Q: What does HSE06 + spin-orbit coupling give for hole-type charge carriers in orthorhombic In3AsSe3 (space group Pmn21)?
A: The Seebeck coefficient α for a doping density of 1e+18/cm³ at 600 K is 621 uV/K, the Seebeck coefficient α for a doping density of 1e+19/cm³ at 600 K is 423 uV/K, the Seebeck coefficient α for a doping density of 1e+20/cm³ at 600 K is 227 uV/K and the Seebeck coefficient α for a doping density of 1e+21/cm³ at 600 K is 67 uV/K.

Q: What does r²SCAN + spin-orbit coupling give for hole-type charge carriers in triclinic C18H26K2N2O4S4 (space group P-1) (remark: The holes are so heavy that they may hop rather than move in bands, which the calculation assumes)?
A: The Seebeck coefficient α for a doping density of 1e+18/cm³ at 600 K is 731 uV/K, the Seebeck coefficient α for a doping density of 1e+19/cm³ at 600 K is 532 uV/K, the Seebeck coefficient α for a doping density of 1e+20/cm³ at 600 K is 334 uV/K and the Seebeck coefficient α for a doping density of 1e+21/cm³ at 600 K is 132 uV/K.

Q: What does r²SCAN + spin-orbit coupling give for electrons in Ca2ZnN2 (space group I4/mmm) (remark: The undoped crystal's own electrons and holes change the coefficient by 10 μV/K or more up to 10¹⁹ per cm³ at 900 K, and the second set's often at heavier doping and lower temperature too. Those values hang on the gap, and on giving electrons and holes the same relaxation time. r2SCAN usually makes a gap too narrow. HSE06 gives these bands a gap of 1.63 eV)?
A: The Seebeck coefficient α for a doping density of 1e+18/cm³ at 600 K is -723 uV/K, the Seebeck coefficient α for a doping density of 1e+19/cm³ at 600 K is -526 uV/K, the Seebeck coefficient α for a doping density of 1e+20/cm³ at 600 K is -328 uV/K and the Seebeck coefficient α for a doping density of 1e+21/cm³ at 600 K is -133 uV/K.

Task: estimate the HSE06 + spin-orbit coupling result for hole-type charge carriers in α-NaVO3 (remark: The holes are so heavy that they may hop rather than move in bands, which the calculation assumes).
Answer: Seebeck coefficient α for a doping density of 1e+18/cm³ at 600 K 826 uV/K, Seebeck coefficient α for a doping density of 1e+19/cm³ at 600 K 628 uV/K, Seebeck coefficient α for a doping density of 1e+20/cm³ at 600 K 429 uV/K and Seebeck coefficient α for a doping density of 1e+21/cm³ at 600 K 232 uV/K

Task: estimate the HSE06 + spin-orbit coupling result for hole-type charge carriers in tetragonal SrCa2BN3 (space group P4/mmm).
Answer: Seebeck coefficient α for a doping density of 1e+18/cm³ at 600 K 637 uV/K, Seebeck coefficient α for a doping density of 1e+19/cm³ at 600 K 440 uV/K, Seebeck coefficient α for a doping density of 1e+20/cm³ at 600 K 247 uV/K and Seebeck coefficient α for a doping density of 1e+21/cm³ at 600 K 77 uV/K

Task: estimate the r²SCAN + spin-orbit coupling result for electron carriers in tetragonal SrCaCr2O8 (space group I-4m2).
Answer: Seebeck coefficient α for a doping density of 1e+18/cm³ at 600 K -634 uV/K, Seebeck coefficient α for a doping density of 1e+19/cm³ at 600 K -437 uV/K, Seebeck coefficient α for a doping density of 1e+20/cm³ at 600 K -244 uV/K and Seebeck coefficient α for a doping density of 1e+21/cm³ at 600 K -89 uV/K

Task: estimate the r²SCAN + spin-orbit coupling result for electron carriers in orthorhombic LaInSe2 (space group Amm2) (remark: The undoped crystal's own electrons and holes change the coefficient by 10 μV/K or more up to 10¹⁸ per cm³ at 300 K, up to 10¹⁹ at 600 K and up to 10²⁰ at 900 K, and the second set's often at heavier doping and lower temperature too. Those values, of which some even have their sign reversed, hang on the gap, and on giving electrons and holes the same relaxation time. r2SCAN usually makes a gap too narrow. HSE06 gives these bands a gap of 0.32 eV).
Answer: Seebeck coefficient α for a doping density of 1e+18/cm³ at 600 K 38 uV/K, Seebeck coefficient α for a doping density of 1e+19/cm³ at 600 K -118 uV/K, Seebeck coefficient α for a doping density of 1e+20/cm³ at 600 K -209 uV/K and Seebeck coefficient α for a doping density of 1e+21/cm³ at 600 K -68 uV/K

Q: What does HSE06 + spin-orbit coupling give for hole-type charge carriers in tetragonal Zr2Pd2AlBi (space group I-42d)?
A: The Seebeck coefficient α for a doping density of 1e+18/cm³ at 600 K is 580 uV/K, the Seebeck coefficient α for a doping density of 1e+19/cm³ at 600 K is 524 uV/K, the Seebeck coefficient α for a doping density of 1e+20/cm³ at 600 K is 330 uV/K and the Seebeck coefficient α for a doping density of 1e+21/cm³ at 600 K is 151 uV/K.

Q: What does HSE06 + spin-orbit coupling give for holes in ZrP2Se6 (space group R3)?
A: The Seebeck coefficient α for a doping density of 1e+18/cm³ at 600 K is 722 uV/K, the Seebeck coefficient α for a doping density of 1e+19/cm³ at 600 K is 524 uV/K, the Seebeck coefficient α for a doping density of 1e+20/cm³ at 600 K is 326 uV/K and the Seebeck coefficient α for a doping density of 1e+21/cm³ at 600 K is 133 uV/K.

Q: What does HSE06 + spin-orbit coupling give for electron carriers in tetragonal Mg2AuAlSe4 (space group I-42m)?
A: The Seebeck coefficient α for a doping density of 1e+18/cm³ at 600 K is -363 uV/K, the Seebeck coefficient α for a doping density of 1e+19/cm³ at 600 K is -177 uV/K and the Seebeck coefficient α for a doping density of 1e+20/cm³ at 600 K is -55 uV/K.

Task: estimate the HSE06 + spin-orbit coupling result for electron carriers in monoclinic AuAsO3 (space group C2/m).
Answer: Seebeck coefficient α for a doping density of 1e+18/cm³ at 600 K -190 uV/K, Seebeck coefficient α for a doping density of 1e+19/cm³ at 600 K -257 uV/K and Seebeck coefficient α for a doping density of 1e+20/cm³ at 600 K -107 uV/K

Q: What does r²SCAN + spin-orbit coupling give for electrons in SrBi2ZrO6 (space group R3)?
A: The Seebeck coefficient α for a doping density of 1e+18/cm³ at 600 K is -679 uV/K, the Seebeck coefficient α for a doping density of 1e+19/cm³ at 600 K is -481 uV/K, the Seebeck coefficient α for a doping density of 1e+20/cm³ at 600 K is -285 uV/K and the Seebeck coefficient α for a doping density of 1e+21/cm³ at 600 K is -104 uV/K.

Q: What does HSE06 + spin-orbit coupling give for electron carriers in orthorhombic C6H8BKN4 (space group Cmc21)?
A: The Seebeck coefficient α for a doping density of 1e+18/cm³ at 600 K is -666 uV/K, the Seebeck coefficient α for a doping density of 1e+19/cm³ at 600 K is -468 uV/K, the Seebeck coefficient α for a doping density of 1e+20/cm³ at 600 K is -272 uV/K and the Seebeck coefficient α for a doping density of 1e+21/cm³ at 600 K is -96 uV/K.

Task: estimate the r²SCAN + spin-orbit coupling result for hole-type charge carriers in tetragonal KN3.
Answer: Seebeck coefficient α for a doping density of 1e+18/cm³ at 600 K 723 uV/K, Seebeck coefficient α for a doping density of 1e+19/cm³ at 600 K 525 uV/K, Seebeck coefficient α for a doping density of 1e+20/cm³ at 600 K 330 uV/K and Seebeck coefficient α for a doping density of 1e+21/cm³ at 600 K 154 uV/K

Task: estimate the HSE06 + spin-orbit coupling result for electron carriers in monoclinic AgInTeSe (space group Cc).
Answer: Seebeck coefficient α for a doping density of 1e+18/cm³ at 600 K -283 uV/K and Seebeck coefficient α for a doping density of 1e+19/cm³ at 600 K -120 uV/K

Task: estimate the HSE06 + spin-orbit coupling result for electron carriers in orthorhombic BaLaAuTeSe2 (space group Cmcm).
Answer: Seebeck coefficient α for a doping density of 1e+18/cm³ at 600 K -600 uV/K, Seebeck coefficient α for a doping density of 1e+19/cm³ at 600 K -402 uV/K, Seebeck coefficient α for a doping density of 1e+20/cm³ at 600 K -209 uV/K and Seebeck coefficient α for a doping density of 1e+21/cm³ at 600 K -58 uV/K